Relaxed structures from a DFT study of interstitial Ti in In4AsP3 (P-43m)

They can include metastable forms and reference structures, such as a clean host or a free molecule. Learned potentials proposed many of the starting structures, and made any amorphous part.

A periodic cell (As6In24P18Ti, atomic moments summing to 1.4 μB), relaxed in r2SCAN+rVV10 with forces of up to 0.14 eV/Å left:
49
Lattice="-5.9341 -5.9341 5.9341 -5.9341 5.9341 5.9341 -5.9341 0 -11.8683" pbc="T T T"
In -7.511 1.482 -7.445
P -8.738 -2.864 -6.073
As -5.873 0.068 -5.975
P -8.93 2.96 -5.96
As -11.884 -0.019 -5.904
As -11.84 -5.822 -5.807
In -7.431 -1.338 -4.458
In -10.352 1.51 -4.452
In -10.413 -4.204 -4.216
P -8.913 0.046 -2.951
P -5.853 2.889 -2.96
P -11.841 2.983 -3.046
P -12.066 -2.845 -2.906
P -2.954 -0.059 -2.94
In -13.33 1.516 -1.647
In -4.474 -1.558 -1.518
In -10.394 -1.494 -1.54
In -7.432 1.526 -1.491
In -10.384 4.412 -1.543
In -7.489 -4.402 -1.393
In -16.344 -1.43 -1.427
P -8.931 -2.904 0.027
As -11.875 0.041 0.044
As -5.94 0.001 0.008
P -8.879 3.008 -0.018
In -10.274 -4.461 1.528
In -13.308 -1.701 1.499
In -7.446 -1.475 1.536
In -1.534 -1.468 1.498
Ti -13.708 1.494 1.537
In -10.25 1.527 1.511
In -4.445 1.519 1.54
In -7.411 4.43 1.515
P -11.948 2.911 2.876
P -6.003 -2.995 2.976
P -8.882 0.013 3.013
P -3.022 -0.028 2.98
P -5.931 2.992 3.013
P -14.633 -0.192 3.05
In -10.391 -1.488 4.42
In -4.5 -1.55 4.426
In -7.47 -4.461 4.476
In -7.423 1.524 4.467
P -8.959 -2.966 5.925
P -8.91 2.972 5.949
As -11.848 0.028 5.961
In -7.571 -1.454 7.418
In -10.377 1.551 7.468
P -8.966 0.03 8.924

A periodic cell (As6In24P18Ti), relaxed in r2SCAN+rVV10 with forces of up to 0.11 eV/Å left:
49
Lattice="-5.9341 -5.9341 5.9341 -5.9341 5.9341 5.9341 -5.9341 0 -11.8683" pbc="T T T"
In -7.487 1.502 -7.469
P -8.743 -2.893 -6.013
As -5.902 0.077 -5.961
P -8.922 2.96 -5.967
As -11.881 -0.013 -5.913
As -11.849 -5.861 -5.835
In -10.368 1.523 -4.455
In -7.466 -1.295 -4.442
In -10.358 -4.297 -4.302
P -11.964 -2.9 -2.951
P -11.839 2.997 -3.024
P -2.986 -0.052 -2.935
P -8.936 0.074 -2.938
In -13.365 1.533 -1.671
In -10.385 -1.486 -1.526
In -4.485 -1.549 -1.481
In -7.436 1.548 -1.49
In -10.392 4.455 -1.525
In -7.53 -4.422 -1.374
In -16.337 -1.452 -1.449
P -8.944 -2.907 0.048
As -11.914 0.047 0.042
As -5.962 0.016 0.014
P -8.894 3.024 -0.022
In -10.314 -4.445 1.54
In -13.373 -1.688 1.547
In -7.433 -1.498 1.533
In -1.536 -1.487 1.503
In -10.239 1.54 1.507
In -4.449 1.514 1.537
In -7.432 4.435 1.533
Ti -13.521 1.551 1.567
P -11.944 2.923 2.865
P -11.797 -3.003 2.991
P -5.98 -3.014 2.968
P -14.721 -0.122 3.019
P -8.884 0.007 2.986
P -3.01 -0.031 2.984
P -5.937 2.983 3.003
In -4.491 -1.552 4.434
In -10.362 -1.486 4.435
In -7.466 -4.463 4.462
In -7.43 1.518 4.454
P -8.93 -2.975 5.939
As -11.869 0.006 5.945
P -8.911 2.951 5.949
In -7.511 -1.482 7.428
In -10.381 1.516 7.45
P -8.954 -0.004 8.91

A periodic cell (As6In24P18Ti, atomic moments summing to 2.4 μB), relaxed in r2SCAN+rVV10 with forces of up to 0.13 eV/Å left:
49
Lattice="-5.9341 -5.9341 5.9341 -5.9341 5.9341 5.9341 -5.9341 0 -11.8683" pbc="T T T"
In -7.458 1.513 -7.421
P -8.943 -2.991 -6.006
As -11.874 -0.013 -5.915
As -5.932 0.008 -5.941
P -8.926 2.97 -5.936
In -10.487 -4.369 -4.415
In -7.472 -1.418 -4.4
In -10.385 1.528 -4.429
P -2.967 0.013 -2.973
P -8.919 0.062 -2.95
P -11.862 3.001 -2.979
P -11.922 -2.924 -2.936
P -5.936 2.964 -2.943
In -13.382 1.506 -1.613
In -10.342 -1.496 -1.534
In -4.395 -1.482 -1.491
In -7.442 1.525 -1.474
In -10.34 4.447 -1.518
In -7.459 -4.383 -1.351
As -11.876 0.004 -0.001
As -5.944 -0.01 0.01
As -0.032 -0.009 0.009
P -8.903 2.988 0.014
P -8.946 -2.922 0.059
In -10.388 -4.429 1.526
In -13.393 -1.56 1.525
In -7.434 -1.504 1.542
In -1.537 -1.507 1.516
In -10.293 1.507 1.534
In -4.445 1.514 1.514
Ti -13.42 1.663 1.528
In -7.445 4.42 1.537
P -5.944 -2.976 2.977
P -8.882 -0.008 2.998
P -2.968 0.022 2.964
P -14.82 0.075 2.956
P -11.848 2.944 3.04
P -5.944 2.961 2.988
In -7.454 -4.422 4.433
In -10.367 -1.501 4.428
In -4.442 -1.472 4.4
In -4.442 4.437 4.436
In -7.44 1.51 4.458
P -8.924 -2.973 5.932
As -11.871 -0.024 5.962
P -8.91 2.956 5.955
In -7.48 -1.509 7.429
In -10.379 1.511 7.452
P -8.931 -0.02 8.886

A periodic cell (As6In24P18Ti, charge +1, atomic moments summing to 2 μB), relaxed in r2SCAN+rVV10:
49
Lattice="-5.9341 -5.9341 5.9341 -5.9341 5.9341 5.9341 -5.9341 0 -11.8683" pbc="T T T"
In -7.476 1.513 -7.431
As -5.912 0.038 -5.962
P -8.888 -2.964 -5.9
As -11.871 -0.02 -5.918
P -8.935 2.968 -5.935
In -10.516 -4.384 -4.407
In -7.454 -1.345 -4.413
In -10.396 1.522 -4.432
P -5.979 -2.968 -2.971
P -2.979 0.002 -2.968
P -11.874 3 -2.984
P -11.934 -2.922 -2.935
P -8.929 0.066 -2.938
P -5.933 2.964 -2.939
In -13.373 1.513 -1.595
In -10.332 -1.525 -1.539
In -4.405 -1.505 -1.492
In -7.431 1.518 -1.469
In -10.36 4.418 -1.508
In -7.473 -4.394 -1.356
As -11.856 -0.008 -0.009
As -5.935 -0.015 0.007
As -0.036 -0.001 -0.007
P -8.883 3 0.006
P -8.934 -2.92 0.062
In -10.374 -4.421 1.532
In -13.383 -1.594 1.515
In -7.431 -1.485 1.547
In -1.542 -1.494 1.506
Ti -13.397 1.531 1.53
In -10.271 1.516 1.51
In -4.444 1.512 1.515
In -7.434 4.437 1.54
P -5.953 -2.978 2.984
P -8.889 0.013 2.998
P -2.98 0.005 2.972
P -14.837 0.052 2.96
P -5.936 2.971 2.985
In -7.477 -4.417 4.435
In -10.37 -1.488 4.429
In -4.444 -1.502 4.41
In -7.422 1.513 4.454
P -8.931 -2.961 5.937
P -8.906 2.953 5.946
As -11.866 -0.006 5.959
In -7.487 -1.491 7.433
In -10.38 1.525 7.452
P -8.93 0.008 8.898
In -10.372 -1.488 10.368

A periodic cell (As12In48P36Ti, charge +4), relaxed in r2SCAN+rVV10:
97
Lattice="5.9341 11.8683 5.9341 5.9341 5.9341 -11.8683 -5.9341 11.8683 -5.9341" pbc="T T T"
In 1.273 19.33 -16.282
In 4.433 25.305 -13.359
In 1.45 16.217 -13.33
In 4.417 19.323 -13.144
P 2.951 8.917 -11.858
As 0.003 11.884 -11.885
P 3.013 14.842 -11.881
As 0.026 17.846 -11.892
As 5.894 23.723 -11.888
As 5.955 11.862 -11.825
As 5.968 17.778 -11.823
P 2.928 20.819 -11.816
In 4.382 10.38 -10.362
In 1.509 13.381 -10.401
In 7.433 13.434 -10.358
In -1.499 16.314 -10.41
In 4.416 16.302 -10.325
In 1.499 19.314 -10.318
In 7.446 19.329 -10.32
In 4.432 22.249 -10.313
P 2.953 5.953 -8.895
P 2.949 11.911 -8.885
P 8.864 11.932 -8.856
P 0.037 14.883 -8.943
P 5.935 14.86 -8.886
P 2.966 17.813 -8.888
P 8.902 17.812 -8.893
P 5.929 20.775 -8.889
P 2.973 23.764 -8.895
P 5.943 26.706 -8.947
P 5.883 8.961 -8.85
In -1.496 13.383 -7.652
In 1.568 10.282 -7.515
In 4.386 7.446 -7.432
In 7.435 10.39 -7.421
In 4.46 13.379 -7.442
In 1.516 16.311 -7.438
In 7.443 16.322 -7.426
In 4.428 19.32 -7.432
In 10.326 19.333 -7.437
In 7.433 22.231 -7.44
In 1.523 22.254 -7.439
In 4.434 25.262 -7.444
P 3.005 14.873 -5.958
As 11.828 17.78 -5.965
As 0.034 17.858 -5.962
P 2.979 2.986 -5.949
P 2.953 8.915 -5.892
As -0.054 11.924 -5.88
As 5.94 11.887 -5.921
P 8.89 14.854 -5.925
As 5.935 17.827 -5.931
P 2.969 20.781 -5.942
P -2.886 14.763 -5.843
In 4.436 22.238 -4.467
In 1.505 7.4 -4.428
In -1.501 10.146 -4.433
In 4.463 10.365 -4.429
Ti -1.495 13.365 -4.438
In 1.716 13.377 -4.428
In 7.451 13.389 -4.42
In 4.47 16.311 -4.421
In 10.325 16.307 -4.414
In -1.515 16.533 -4.415
In 7.436 19.322 -4.424
In 1.518 19.36 -4.416
P -2.886 11.96 -3.05
P 3.012 5.933 -2.959
P 5.942 8.921 -2.953
P -0.091 14.758 -3.046
P 5.944 14.842 -2.968
P 2.955 17.793 -3.002
P 0.001 20.795 -2.966
P 5.894 20.777 -2.963
P 2.944 23.723 -3.006
P 0.034 8.862 -2.93
P 3.008 11.848 -2.934
In 1.448 4.488 -1.578
In -1.504 7.392 -1.506
In 4.42 7.493 -1.504
In 1.516 10.368 -1.5
In 4.471 13.391 -1.498
In 7.443 16.299 -1.515
In 4.429 19.269 -1.511
In 1.508 22.241 -1.515
In 1.578 16.355 -1.441
P 2.97 8.928 0.011
As 5.941 11.87 0.002
P 2.968 14.805 -0.001
As 5.933 17.785 0
P 2.933 20.731 -0.034
In 4.43 10.391 1.515
In 7.443 13.398 1.467
In 4.426 16.295 1.507
In 1.502 19.262 1.501
P 5.938 14.809 2.968
P 2.967 17.785 2.965

A periodic cell (As12In48P36Ti, charge +2, atomic moments summing to 1.4 μB), relaxed in r2SCAN+rVV10:
97
Lattice="5.9341 11.8683 5.9341 5.9341 5.9341 -11.8683 -5.9341 11.8683 -5.9341" pbc="T T T"
In 1.368 19.303 -16.258
P 2.965 17.806 -14.827
In 4.435 25.29 -13.359
In 1.466 16.237 -13.341
In 4.391 19.298 -13.228
P 2.964 8.913 -11.868
As 0.007 11.883 -11.881
P 3.002 14.835 -11.876
As 0.015 17.828 -11.879
As 5.913 23.733 -11.879
As 5.943 11.867 -11.842
P 2.946 20.808 -11.835
In 4.396 10.38 -10.359
In 1.522 13.376 -10.386
In -1.506 16.315 -10.387
In 4.425 16.306 -10.348
In 1.503 19.316 -10.34
In 7.452 19.324 -10.337
In 4.433 22.25 -10.332
P 2.963 5.95 -8.9
P 5.907 8.944 -8.874
P 2.946 11.882 -8.881
P 8.876 11.928 -8.87
P 0.036 14.872 -8.941
P 5.935 14.854 -8.901
P 2.972 17.815 -8.899
P 8.9 17.804 -8.895
P 5.936 20.777 -8.897
P 2.969 23.754 -8.895
P 5.936 26.7 -8.93
In -1.483 13.382 -7.6
In 1.529 10.293 -7.47
In 4.449 13.376 -7.455
In 4.411 7.446 -7.437
In 7.442 10.382 -7.434
In 1.518 16.309 -7.446
In 7.44 16.308 -7.434
In 4.433 19.319 -7.439
In 10.343 19.323 -7.445
In 1.516 22.242 -7.442
In 7.442 22.236 -7.444
In 4.429 25.257 -7.443
P 3.006 14.867 -5.962
As 0.04 17.864 -5.968
P 2.973 2.98 -5.941
P 2.969 8.897 -5.905
As 0.002 11.886 -5.934
As 5.942 11.887 -5.932
P -2.902 14.829 -5.909
P 8.897 14.854 -5.925
As 5.937 17.817 -5.936
P 2.975 20.781 -5.943
In 4.441 22.235 -4.455
In 1.515 7.411 -4.423
In -1.532 10.237 -4.403
In 4.453 10.367 -4.436
Ti -1.505 13.39 -4.429
In 1.664 13.376 -4.448
In 7.449 13.388 -4.422
In 4.452 16.313 -4.422
In 10.346 16.309 -4.42
In -1.506 16.502 -4.431
In 1.527 19.346 -4.417
In 7.443 19.318 -4.434
P -2.963 5.933 -2.971
P 0.027 8.883 -2.953
P 5.939 8.915 -2.965
P 3.001 11.859 -2.951
P -0.03 14.822 -3.029
P 5.941 14.844 -2.968
P 2.948 17.784 -2.979
P 0.006 20.789 -2.967
P 5.91 20.76 -2.974
P 2.958 23.729 -2.999
P 2.983 5.918 -2.948
In 1.469 4.433 -1.523
In -1.495 7.418 -1.509
In 4.418 7.475 -1.518
In 1.513 10.372 -1.51
In 4.455 13.388 -1.5
In 1.522 16.301 -1.472
In 7.445 16.302 -1.513
In 4.423 19.28 -1.516
In 1.514 22.243 -1.512
P 2.971 8.923 0
As 0.028 11.862 0.024
As 5.94 11.868 -0.002
P 2.973 14.821 0.002
As 5.937 17.798 -0.003
P 2.953 20.75 -0.024
In 1.5 7.483 1.5
In 4.431 10.38 1.511
In 7.44 13.389 1.481
In 4.428 16.3 1.503
In 1.505 19.287 1.498
P 5.932 14.823 2.96
As 5.916 11.863 5.913

A periodic cell (As12In48P36Ti, charge +1, atomic moments summing to 2.2 μB), relaxed in r2SCAN+rVV10:
97
Lattice="5.9341 11.8683 5.9341 5.9341 5.9341 -11.8683 -5.9341 11.8683 -5.9341" pbc="T T T"
In 1.471 19.274 -16.282
P 0.015 14.847 -14.839
In 1.524 16.313 -13.379
In 4.295 25.391 -13.22
P 2.973 8.915 -11.87
As 0.025 11.904 -11.88
P 2.98 14.852 -11.877
As 0.006 17.815 -11.881
P 2.971 20.782 -11.874
In 4.434 10.375 -10.365
In 1.526 13.403 -10.364
In -1.5 16.314 -10.368
In 4.437 16.311 -10.378
In 1.509 19.321 -10.374
In 4.432 22.245 -10.388
In 7.435 19.276 -10.337
P 2.965 5.968 -8.884
P -0.002 8.908 -8.894
P 5.95 8.923 -8.905
P 2.97 11.878 -8.908
P 5.944 14.842 -8.917
P 0.004 14.852 -8.906
P 2.97 17.813 -8.913
P 5.956 20.798 -8.925
P 2.986 23.768 -8.926
In 7.481 10.383 -7.463
In -1.484 13.344 -7.485
In 4.433 13.386 -7.456
In 7.392 16.34 -7.451
In 4.465 19.308 -7.493
In 1.499 22.276 -7.492
In 4.438 7.473 -7.436
In 1.509 10.38 -7.44
In 1.512 16.31 -7.442
In 10.358 19.321 -7.439
In 7.455 22.246 -7.442
In 4.435 25.267 -7.444
As -0.005 5.958 -5.951
As 5.947 11.874 -5.961
P -3.054 14.751 -6.028
P 2.976 14.851 -5.951
P 3.067 20.874 -6.034
P 2.974 2.984 -5.938
P -2.957 8.919 -5.935
P 2.968 8.92 -5.939
As 0.012 11.893 -5.925
As 0.004 17.818 -5.914
As 5.912 17.83 -5.911
P 8.811 14.941 -5.843
In -1.639 16.176 -4.595
In 1.645 19.459 -4.594
In 1.509 7.46 -4.439
In -1.498 10.381 -4.43
In 4.428 10.38 -4.445
In 1.51 13.426 -4.429
In 7.393 13.377 -4.403
In 4.389 16.315 -4.419
In 10.38 16.344 -4.383
In 7.447 19.333 -4.426
In 4.48 22.275 -4.42
P 0.005 2.964 -2.971
P -2.961 5.954 -2.967
P 2.975 5.953 -2.976
P 0.007 8.917 -2.975
P 5.935 8.916 -2.98
P -2.948 11.891 -2.966
P 2.965 11.89 -2.983
P 0.01 14.93 -2.979
P 5.915 14.866 -2.956
P -2.885 17.822 -2.976
Ti 0.005 17.808 -2.974
P 2.889 17.818 -2.971
P 0.002 20.7 -2.972
P 2.956 23.723 -2.985
In 1.481 4.466 -1.543
In -1.492 7.461 -1.507
In 4.431 7.461 -1.51
In 1.509 10.382 -1.521
In 4.464 13.34 -1.522
In -1.492 13.429 -1.528
In 7.444 16.313 -1.503
In 4.398 19.317 -1.522
In 1.506 22.202 -1.523
In 1.644 16.172 -1.352
As 0.013 5.954 0.01
P 2.969 8.919 -0.017
As -0.002 11.894 -0.025
As 5.947 11.852 0.018
As 0.011 17.824 -0.035
P 3.065 14.758 0.086
In 1.544 7.454 1.506
In 4.433 10.333 1.513
In 7.453 13.389 1.495
In 4.467 16.336 1.537
In 1.521 19.329 1.496
P 2.982 11.854 2.976
As 5.929 11.852 5.907

A periodic cell (As12In48P36Ti, charge +3, atomic moments summing to 0.8 μB), relaxed in r2SCAN+rVV10 with forces of up to 0.16 eV/Å left:
97
Lattice="5.9341 11.8683 5.9341 5.9341 5.9341 -11.8683 -5.9341 11.8683 -5.9341" pbc="T T T"
In 1.292 19.34 -16.277
In 4.431 25.295 -13.359
In 1.473 16.227 -13.348
In 4.419 19.321 -13.171
P 2.954 8.918 -11.862
As 0.001 11.887 -11.88
P 3.005 14.838 -11.876
As 0.03 17.834 -11.899
As 5.906 23.726 -11.89
As 5.962 17.781 -11.825
P 2.932 20.815 -11.823
In 4.387 10.394 -10.37
In 1.503 13.389 -10.389
In 7.421 13.422 -10.366
In -1.506 16.326 -10.406
In 4.411 16.303 -10.328
In 1.496 19.313 -10.328
In 7.446 19.327 -10.325
In 4.432 22.252 -10.324
P 2.952 5.954 -8.897
P 5.876 8.965 -8.857
P 2.945 11.905 -8.887
P 8.859 11.934 -8.859
P 0.022 14.889 -8.942
P 5.93 14.858 -8.89
P 2.962 17.815 -8.887
P 8.899 17.809 -8.894
P 5.929 20.778 -8.891
P 2.971 23.762 -8.896
P 5.938 26.708 -8.943
In -1.476 13.366 -7.622
In 1.563 10.292 -7.492
In 4.396 7.445 -7.433
In 7.431 10.388 -7.425
In 4.449 13.381 -7.444
In 1.507 16.309 -7.438
In 7.441 16.315 -7.43
In 4.428 19.32 -7.433
In 10.33 19.333 -7.444
In 1.522 22.248 -7.44
In 7.433 22.237 -7.439
In 4.431 25.264 -7.444
P 2.992 14.866 -5.951
As 11.831 17.789 -5.962
As 0.023 17.854 -5.958
P 2.973 2.986 -5.946
P 2.963 8.905 -5.897
As -0.028 11.898 -5.94
As 5.935 11.888 -5.923
P -2.911 14.787 -5.863
P 8.891 14.852 -5.925
As 5.935 17.823 -5.933
P 2.972 20.782 -5.938
In 4.431 22.245 -4.455
In 1.503 7.41 -4.428
In -1.487 10.195 -4.433
In 4.456 10.364 -4.429
Ti -1.487 13.359 -4.413
In 1.675 13.359 -4.436
In 7.446 13.389 -4.42
In 4.459 16.311 -4.425
In 10.328 16.31 -4.418
In -1.528 16.512 -4.414
In 7.434 19.325 -4.426
In 1.514 19.354 -4.42
P 2.994 5.938 -2.965
P 5.94 8.918 -2.955
P -2.93 11.946 -3.029
P -0.068 14.801 -3.024
P 5.94 14.845 -2.968
P 2.957 17.799 -2.997
P -0.001 20.791 -2.966
P 5.902 20.781 -2.964
P 2.939 23.735 -3.002
P 0.026 8.872 -2.935
P 2.999 11.852 -2.939
In 1.499 4.435 -1.546
In -1.502 7.399 -1.503
In 4.414 7.483 -1.511
In 1.512 10.367 -1.502
In 4.463 13.387 -1.499
In 1.567 16.336 -1.461
In 7.44 16.302 -1.513
In 4.427 19.283 -1.512
In 1.507 22.243 -1.515
As 0.026 5.92 0.017
P 2.966 8.923 0.01
As 5.939 11.867 -0.002
P 2.968 14.811 0
As 5.929 17.793 -0.002
P 2.943 20.749 -0.025
In 4.428 10.386 1.512
In 7.432 13.399 1.472
In 4.424 16.3 1.508
In 1.503 19.276 1.497
P 5.932 14.824 2.966
P 2.963 17.795 2.964

A periodic cell (As6In24P18Ti, charge +2, atomic moments summing to 1.6 μB), relaxed in r2SCAN+rVV10:
49
Lattice="-5.9341 -5.9341 5.9341 -5.9341 5.9341 5.9341 -5.9341 0 -11.8683" pbc="T T T"
In -7.402 1.366 -7.476
In -10.221 4.131 -7.283
P -8.921 -3.016 -5.961
As -5.909 -0.101 -5.927
P -8.809 2.752 -5.844
In -10.373 -4.466 -4.477
In -7.454 -1.592 -4.453
In -10.42 1.369 -4.421
P -11.918 -3.046 -3.011
P -8.93 -0.115 -2.997
P -2.892 -0.051 -3.006
P -11.933 2.881 -3.031
P -5.934 2.884 -2.971
In -4.46 -1.533 -1.591
In -7.446 1.38 -1.573
In -13.478 1.455 -1.562
In -10.424 4.351 -1.583
In -7.503 -4.475 -1.536
In -10.41 -1.59 -1.546
As -11.959 -0.087 -0.089
P -9.023 2.777 -0.13
P -8.943 -3.022 -0.042
As -5.952 -0.085 -0.014
In -7.635 4.196 1.322
In -10.348 -4.476 1.476
In -13.362 -1.567 1.52
In -7.48 -1.607 1.47
In -10.455 1.374 1.463
In -4.478 1.423 1.512
P -5.958 -3.094 2.938
P -14.873 -0.073 2.928
P -8.935 -0.077 2.923
P -2.992 -0.08 2.937
P -11.885 2.878 2.941
P -5.946 2.983 2.936
In -7.443 1.425 4.342
In -4.45 -1.594 4.405
In -10.417 -1.54 4.404
In -7.596 -4.328 4.539
P -8.827 2.999 5.786
As -5.911 5.876 5.808
As -5.99 -0.084 5.889
P -9.019 -2.953 5.998
As -11.928 -0.053 5.966
In -10.287 1.648 7.214
In -7.429 4.407 7.389
In -7.499 -1.531 7.466
Ti -11.846 -0.09 8.863
P -9.099 -0.063 8.88

A periodic cell (As6In24P18Ti, charge +1, atomic moments summing to 2 μB), relaxed in r2SCAN+rVV10:
49
Lattice="-5.9341 -5.9341 5.9341 -5.9341 5.9341 5.9341 -5.9341 0 -11.8683" pbc="T T T"
In -7.465 1.509 -7.469
P -8.93 -2.976 -5.985
As -5.914 0.048 -5.971
P -8.907 2.97 -5.964
As -11.864 -0.001 -5.931
In -7.449 -1.504 -4.582
In -10.372 -4.406 -4.447
In -10.367 1.539 -4.445
In -13.362 4.436 -4.436
P -11.917 -2.975 -3.012
P -5.965 -2.932 -2.963
P -8.885 -0.015 -2.97
P -2.942 0.035 -2.998
P -11.88 2.961 -2.971
In -10.51 -1.49 -1.543
Ti -7.449 -1.506 -1.522
In -4.326 -1.474 -1.515
In -13.404 1.502 -1.549
In -7.441 1.63 -1.515
In -10.389 4.431 -1.529
P -8.894 -2.926 -0.045
As -11.9 0.047 0.006
As -5.922 0.041 0.007
P -8.922 3.01 -0.002
In -10.357 -4.401 1.509
In -13.396 -1.505 1.468
In -10.347 1.525 1.498
In -4.383 1.555 1.536
In -7.432 4.432 1.501
In -7.448 -1.476 1.595
P -11.863 -2.924 2.931
P -14.878 -0.022 2.919
P -5.933 -2.961 2.962
P -8.915 0.037 2.988
P -2.967 -0.013 2.952
P -5.942 2.973 2.961
In -7.426 -4.419 4.424
In -10.366 -1.497 4.417
In -4.443 -1.487 4.408
In -13.406 1.384 4.393
In -7.421 1.518 4.439
As -5.931 -5.93 5.924
P -8.907 -2.963 5.897
As -11.86 0 5.933
P -8.887 2.975 5.933
In -7.474 -1.494 7.407
In -10.37 1.536 7.422
P -8.926 0.003 8.866
In -10.369 -1.494 10.343

A periodic cell (As6In24P18Ti, charge +4), relaxed in HSE06:
49
Lattice="-5.9341 -5.9341 5.9341 -5.9341 5.9341 5.9341 -5.9341 0 -11.8683" pbc="T T T"
In -7.49 1.493 -7.457
As -5.892 0.063 -5.981
P -8.934 2.95 -5.964
As -11.86 -0.035 -5.912
P -8.81 -3.05 -5.839
In -10.372 1.498 -4.46
In -10.589 -4.409 -4.417
In -7.438 -1.299 -4.429
P -2.967 -0.026 -2.988
P -11.84 3.01 -3.037
P -11.946 -2.915 -2.928
P -8.933 0.058 -2.929
P -5.905 2.951 -2.934
In -13.363 1.518 -1.706
In -10.3 -1.572 -1.568
In -7.399 1.494 -1.489
In -10.413 4.355 -1.454
In -4.341 -1.467 -1.442
In -7.457 -4.404 -1.287
As -5.937 -0.034 -0.004
P -8.829 3.008 -0.027
P -8.94 -2.912 0.076
As -11.918 0.063 0.052
In -10.353 -4.436 1.547
In -13.372 -1.702 1.503
In -1.544 -1.495 1.466
Ti -13.362 1.484 1.494
In -10.152 1.516 1.504
In -4.428 1.491 1.501
In -7.393 4.428 1.547
In -7.401 -1.495 1.552
P -14.755 0.098 2.887
P -11.965 2.885 2.877
P -5.938 -3.011 2.982
P -8.862 -0.009 3.003
P -2.963 -0.027 2.961
P -5.905 2.953 2.969
In -7.488 -4.423 4.427
In -10.348 -1.497 4.432
In -4.498 -1.466 4.356
In -7.383 1.506 4.431
P -8.928 -2.979 5.929
P -8.887 2.921 5.916
As -5.968 5.917 5.891
As -11.837 -0.019 5.959
In -7.493 -1.505 7.404
In -10.363 1.529 7.437
P -8.929 -0.006 8.873
In -10.364 -1.498 10.346

A periodic cell (As6In24P18Ti, charge +3, net moment 1 μB), relaxed in HSE06 with forces of up to 0.27 eV/Å left:
49
Lattice="-5.9341 -5.9341 5.9341 -5.9341 5.9341 5.9341 -5.9341 0 -11.8683" pbc="T T T"
In -7.48 1.499 -7.45
As -5.896 0.052 -5.972
P -8.937 2.949 -5.958
P -8.849 -3.017 -5.876
As -11.863 -0.03 -5.916
In -10.581 -4.41 -4.417
In -7.429 -1.328 -4.416
In -10.375 1.5 -4.45
P -2.967 -0.023 -2.984
P -11.848 3.004 -3.015
P -11.928 -2.913 -2.922
P -8.923 0.054 -2.937
P -5.911 2.959 -2.946
In -13.352 1.493 -1.669
In -10.301 -1.537 -1.536
In -4.367 -1.495 -1.479
In -7.398 1.498 -1.491
In -10.39 4.379 -1.467
In -7.439 -4.396 -1.322
As -11.87 0.028 0.023
As -5.927 -0.034 -0.009
P -8.837 2.996 -0.024
P -8.926 -2.926 0.063
In -10.352 -4.432 1.541
In -13.367 -1.665 1.483
In -7.4 -1.499 1.541
In -1.544 -1.505 1.477
Ti -13.403 1.493 1.493
In -10.183 1.519 1.509
In -4.434 1.491 1.501
In -7.403 4.427 1.536
P -14.801 0.06 2.917
P -11.917 2.914 2.912
P -5.933 -3.002 2.983
P -8.861 -0.014 2.994
P -2.962 -0.017 2.962
P -5.915 2.955 2.97
In -7.484 -4.423 4.422
In -10.346 -1.501 4.428
In -4.48 -1.473 4.373
In -7.397 1.502 4.431
P -8.922 -2.979 5.933
P -8.893 2.931 5.915
As -5.977 5.915 5.896
As -11.84 -0.021 5.954
In -7.484 -1.506 7.415
In -10.365 1.524 7.433
P -8.929 -0.005 8.875
In -10.366 -1.499 10.348

A periodic cell (As6In24P18Ti, charge +2, net moment 2 μB), relaxed in HSE06 with forces of up to 0.14 eV/Å left:
49
Lattice="-5.9341 -5.9341 5.9341 -5.9341 5.9341 5.9341 -5.9341 0 -11.8683" pbc="T T T"
In -7.469 1.497 -7.457
As -5.905 0.051 -5.959
P -8.915 2.957 -5.956
P -8.865 -2.966 -5.934
As -11.865 -0.015 -5.922
In -10.363 1.506 -4.451
In -10.491 -4.414 -4.428
In -7.45 -1.352 -4.441
P -11.912 -2.944 -2.957
P -2.972 -0.026 -2.972
P -11.85 2.991 -3.014
P -8.915 0.044 -2.944
P -5.904 2.951 -2.948
In -10.331 -1.537 -1.556
In -13.376 1.525 -1.643
In -4.403 -1.502 -1.475
In -7.412 1.508 -1.491
In -10.401 4.407 -1.49
In -7.469 -4.436 -1.343
P -8.923 -2.925 0.042
As -11.858 0.011 0.003
As -5.934 -0.013 0.003
P -8.861 3.006 -0.027
In -10.342 -4.431 1.532
In -13.374 -1.638 1.516
In -7.412 -1.501 1.533
In -1.532 -1.5 1.489
Ti -13.381 1.503 1.516
In -10.206 1.513 1.496
In -4.427 1.498 1.507
In -7.414 4.426 1.533
P -11.892 2.934 2.932
P -5.944 -3.005 2.97
P -14.809 0.004 2.969
P -8.866 -0.005 2.99
P -2.975 -0.022 2.971
P -5.918 2.957 2.97
In -7.471 -4.436 4.428
In -10.349 -1.499 4.425
In -4.483 -1.5 4.392
In -7.408 1.511 4.438
P -8.916 -2.977 5.928
P -8.896 2.946 5.928
As -5.954 5.92 5.913
As -11.84 -0.018 5.958
In -7.468 -1.509 7.413
In -10.354 1.515 7.443
P -8.913 -0.014 8.885
In -10.363 -1.502 10.354

A periodic cell (As6In24P18Ti, charge +1, net moment 3 μB), relaxed in HSE06:
49
Lattice="-5.9341 -5.9341 5.9341 -5.9341 5.9341 5.9341 -5.9341 0 -11.8683" pbc="T T T"
P -8.902 -0.046 -8.885
In -7.412 1.445 -7.453
In -10.377 -1.523 -7.421
P -8.988 2.849 -6.011
P -8.907 -2.963 -5.926
As -5.92 -0.022 -5.897
As -11.829 5.909 -5.895
In -10.315 -4.428 -4.407
In -7.433 -1.554 -4.407
In -13.343 -1.519 -4.365
In -10.409 1.448 -4.405
In -4.461 1.504 -4.358
In -13.364 4.41 -4.415
P -8.893 -0.015 -2.963
P -11.837 -2.992 -2.929
P -14.835 -0.013 -2.947
P -2.979 -0.017 -2.938
P -11.858 2.956 -2.948
In -4.44 -1.554 -1.492
In -10.382 -1.474 -1.488
In -13.392 1.521 -1.488
In -7.412 1.506 -1.541
In -10.353 4.467 -1.54
In -7.559 -4.302 -1.329
P -8.821 3.045 -0.074
As -11.895 0.009 0.042
As -5.954 -0.022 -0.002
P -8.984 -2.896 0.107
In -13.523 -1.649 1.356
In -10.237 1.635 1.363
In -4.456 1.444 1.549
In -7.422 4.458 1.527
In -7.456 -1.47 1.574
P -5.945 -2.978 2.979
P -11.869 -2.883 2.985
P -14.749 0.007 2.973
Ti -11.867 -0.026 2.976
P -8.991 0.009 2.996
P -11.87 2.878 2.984
P -5.965 2.939 2.963
In -7.396 -4.485 4.436
In -7.491 1.508 4.441
In -4.461 4.415 4.401
In -10.219 -1.647 4.613
As -11.843 0.006 5.929
As -5.978 -0.025 5.926
P -8.815 -3.082 6.043
P -8.901 2.971 5.96
In -10.343 1.516 7.46
